First-principles data

[GGA-PBEsol] trigonal ZnSiP2(11-20) surface [P3m1, No. 156], thickness t = 3.7 Å: mean nearest-neighbour distance = 2.190 Å, distance between the top and bottom atomic planes of the slab = 2.678 Å, smallest interatomic separation = 2.150 Å